{"formula": "the reaction Mo(C6H6)2(g) + 2/3 Si3H8(g) → MoSi2(s) + 2 C6H6(g) + 8/3 H2(g)", "xc": "r2SCAN+rVV10//rev-vdW-DF2", "remark": "this method missed its lab check, putting depositions too far uphill", "electronic reaction energy [eV]": -3.45, "reaction free energy with each gas at 1 bar (200 °C) [eV]": -5.14, "reaction free energy with each gas at 1 bar (300 °C) [eV]": -5.47, "reaction free energy with each gas at 1 bar (400 °C) [eV]": -5.80}
{"formula": "reaction IrH(PF3)4(g) + 2 SiH3Cl(g) → IrSi(s) + 4 PF3(g) + SiCl2(g) + 7/2 H2(g)", "xc": "RPBE//rev-vdW-DF2", "remark": "this method missed its lab check, putting depositions too far uphill", "electronic reaction energy [eV]": 1.67, "reaction free energy with each gas at 1 bar (200 °C) [eV]": -2.45, "reaction free energy with each gas at 1 bar (300 °C) [eV]": -3.21, "reaction free energy with each gas at 1 bar (400 °C) [eV]": -3.97}
{"formula": "the reaction Ru(CH2CHCHCH2)(CO)3(g) + 4 HCOOH(g) → Ru(s) + 11 CO(g) + 7 H2(g)", "xc": "optB88-vdW//rev-vdW-DF2", "remark": "this method missed its lab check, putting depositions too far uphill", "electronic reaction energy [eV]": 11.41, "reaction free energy with each gas at 1 bar (200 °C) [eV]": 0.89, "reaction free energy with each gas at 1 bar (300 °C) [eV]": -0.89, "reaction free energy with each gas at 1 bar (400 °C) [eV]": -2.69}
{"formula": "the reaction Co(CO)4(g) + 2/3 Si3H8(g) → CoSi2(s) + 4 CO(g) + 8/3 H2(g)", "xc": "r2SCAN+rVV10//rev-vdW-DF2", "remark": "this method missed its lab check, putting depositions too far uphill", "electronic reaction energy [eV]": 0.71, "reaction free energy with each gas at 1 bar (200 °C) [eV]": -2.32, "reaction free energy with each gas at 1 bar (300 °C) [eV]": -2.89, "reaction free energy with each gas at 1 bar (400 °C) [eV]": -3.45}
{"formula": "reaction [IrCl3]2(g) → 2 Ir(s) + 3 Cl2(g)", "xc": "RPBE//rev-vdW-DF2", "remark": "this method missed its lab check, putting depositions too far uphill", "electronic reaction energy [eV]": 1.78, "reaction free energy with each gas at 1 bar (200 °C) [eV]": 0.54, "reaction free energy with each gas at 1 bar (300 °C) [eV]": 0.30, "reaction free energy with each gas at 1 bar (400 °C) [eV]": 0.06}
{"formula": "the reaction 1/2 [RhCl(PF3)2]2(g) + 1/4 CH3OH(g) → Rh(s) + 2 PF3(g) + 1/4 CO(g) + HCl(g)", "xc": "rev-vdW-DF2", "remark": "this method missed its lab check, putting depositions too far uphill", "electronic reaction energy [eV]": 1.45, "reaction free energy with each gas at 1 bar (200 °C) [eV]": -0.64, "reaction free energy with each gas at 1 bar (300 °C) [eV]": -1.02, "reaction free energy with each gas at 1 bar (400 °C) [eV]": -1.39}
{"formula": "reaction 8 AlH3(N(CH3)3)(g) + RuCl2(CO)3(g) → RuAl6(s) + 2 AlCl(g) + 8 N(CH3)3(g) + 3 CO(g) + 12 H2(g)", "xc": "optB88-vdW//rev-vdW-DF2", "remark": "this method missed its lab check, putting depositions too far uphill", "electronic reaction energy [eV]": 2.16, "reaction free energy with each gas at 1 bar (200 °C) [eV]": -8.09, "reaction free energy with each gas at 1 bar (300 °C) [eV]": -10.06, "reaction free energy with each gas at 1 bar (400 °C) [eV]": -12.04}
{"formula": "reaction 31 NiCp2(g) + 12 SiHCl3(g) + 167 H2(g) → Ni31Si12(s) + 155 C2H4(g) + 36 HCl(g)", "xc": "RPBE//rev-vdW-DF2", "remark": "this method missed its lab check, putting depositions too far uphill", "electronic reaction energy [eV]": -50.77, "reaction free energy with each gas at 1 bar (200 °C) [eV]": -40.18, "reaction free energy with each gas at 1 bar (300 °C) [eV]": -42.50, "reaction free energy with each gas at 1 bar (400 °C) [eV]": -44.18}
{"formula": "reaction Ni(tmeda)Cl2(g) + 2 Al(C2H5)3(g) → Ni(s) + 2 Al(C2H5)2Cl(g) + tmeda(g) + C2H4(g) + C2H6(g)", "case": "tmeda: tetramethylethylenediamine", "xc": "rev-vdW-DF2", "remark": "this method missed its lab check, putting depositions too far uphill", "electronic reaction energy [eV]": -1.64, "reaction free energy with each gas at 1 bar (200 °C) [eV]": -3.29, "reaction free energy with each gas at 1 bar (300 °C) [eV]": -3.61, "reaction free energy with each gas at 1 bar (400 °C) [eV]": -3.92}
{"formula": "the reaction 3 Ir(CH2CHCH2)(CO)3(g) + 10 SiH3Cl(g) → Ir3Si5(s) + 3 CH3CHCH2(g) + 5 SiCl2(g) + 9 CO(g) + 27/2 H2(g)", "xc": "RPBE//rev-vdW-DF2", "remark": "this method missed its lab check, putting depositions too far uphill", "electronic reaction energy [eV]": 5.39, "reaction free energy with each gas at 1 bar (200 °C) [eV]": -6.18, "reaction free energy with each gas at 1 bar (300 °C) [eV]": -8.38, "reaction free energy with each gas at 1 bar (400 °C) [eV]": -10.58}
{"formula": "reaction 0.7234 W(s) + O2(g) → 0.04255 W17O47(s)", "xc": "optB88-vdW//rev-vdW-DF2", "remark": "not checked against measurements", "electronic reaction energy [eV]": -6.47, "reaction free energy with each gas at 1 bar (200 °C) [eV]": -5.56, "reaction free energy with each gas at 1 bar (300 °C) [eV]": -5.38, "reaction free energy with each gas at 1 bar (400 °C) [eV]": -5.20}
{"formula": "the reaction Ir(C2H4)2Cp(g) + 1/2 [Al(N(CH3)2)3]2(g) → IrAl(s) + 2/3 CpH(g) + 3 CH3NCH2(g) + 8/3 C2H4(g) + 1/3 CH4(g)", "xc": "r2SCAN+rVV10//rev-vdW-DF2", "remark": "this method missed its lab check, putting depositions too far uphill", "electronic reaction energy [eV]": 3.31, "reaction free energy with each gas at 1 bar (200 °C) [eV]": -1.21, "reaction free energy with each gas at 1 bar (300 °C) [eV]": -2.06, "reaction free energy with each gas at 1 bar (400 °C) [eV]": -2.90}
{"formula": "reaction NbCp(CO)4(g) + 2 SiH3CH3(g) → NbSi2(s) + 5/3 CH3CCH(g) + 4 CO(g) + 7/6 H2(g) + 2 CH4(g)", "xc": "optB88-vdW//rev-vdW-DF2", "remark": "this method missed its lab check, putting depositions too far uphill", "electronic reaction energy [eV]": 3.91, "reaction free energy with each gas at 1 bar (200 °C) [eV]": -0.07, "reaction free energy with each gas at 1 bar (300 °C) [eV]": -0.87, "reaction free energy with each gas at 1 bar (400 °C) [eV]": -1.66}
{"formula": "the reaction RhH(PF3)4(g) + SiH4(g) → RhSi(s) + 4 PF3(g) + 5/2 H2(g)", "xc": "rev-vdW-DF2", "remark": "this method missed its lab check, putting depositions too far uphill", "electronic reaction energy [eV]": 0.09, "reaction free energy with each gas at 1 bar (200 °C) [eV]": -3.23, "reaction free energy with each gas at 1 bar (300 °C) [eV]": -3.85, "reaction free energy with each gas at 1 bar (400 °C) [eV]": -4.47}
{"formula": "reaction 2 Rh(C2H4)2Cp(g) + 9 AlH3(N(CH3)3)(g) → Rh2Al9(s) + 2 CpH(g) + 9 N(CH3)3(g) + 4 C2H4(g) + 25/2 H2(g)", "xc": "RPBE//rev-vdW-DF2", "remark": "this method missed its lab check, putting depositions too far uphill", "electronic reaction energy [eV]": -7.26, "reaction free energy with each gas at 1 bar (200 °C) [eV]": -17.78, "reaction free energy with each gas at 1 bar (300 °C) [eV]": -19.84, "reaction free energy with each gas at 1 bar (400 °C) [eV]": -21.90}
{"formula": "the reaction 7 Al(CH3CH(CH2)CH3)3(g) + TiCl4(g) → Al3Ti(s) + 4 Al(CH3CH(CH2)CH3)2Cl(g) + 13 CH3C(CH2)CH3(g) + 13/2 H2(g)", "xc": "rev-vdW-DF2", "remark": "this method missed its lab check, putting depositions too far uphill", "electronic reaction energy [eV]": 7.41, "reaction free energy with each gas at 1 bar (200 °C) [eV]": -5.48, "reaction free energy with each gas at 1 bar (300 °C) [eV]": -7.78, "reaction free energy with each gas at 1 bar (400 °C) [eV]": -10.09}